{"formula": "calcium scandium gallium telluride (Ca2ScGaTe5)", "sg": "No. 36", "xc": "r²SCAN+rVV10", "quadrupole coupling size (Ga) [MHz]": 16.2, "highest NQR line (Ga) [MHz]": 8.87}
{"formula": "MoCsO2F3", "sg": "No. 74", "xc": "DFT (r2SCAN)", "quadrupole coupling size (Mo) [MHz]": 3.44, "highest NQR line (Mo) [MHz]": 1.03, "field gradient Vzz (O) [×10²¹ V/m²]": 5.86, "field gradient's asymmetry (O)": 0.08, "quadrupole coupling size (O) [MHz]": 3.63, "highest NQR line (O) [MHz]": 1.09}
{"formula": "C10H12Br2CuN4O2", "sg": "P-1", "xc": "r²SCAN+rVV10", "quadrupole coupling size (O) [MHz]": 10.4, "highest NQR line (O) [MHz]": 2.95, "field gradient Vzz (Br) [×10²¹ V/m²]": 26.6, "field gradient's asymmetry (Br)": 0.35, "quadrupole coupling size (Br) [MHz]": 198, "highest NQR line (Br) [MHz]": 101}
{"formula": "Sc2Mg3Ru intermetallic", "sg": "No. 123", "xc": "DFT (r2SCAN)", "quadrupole coupling size (Ru) [MHz]": 74.9, "highest NQR line (Ru) [MHz]": 22.5}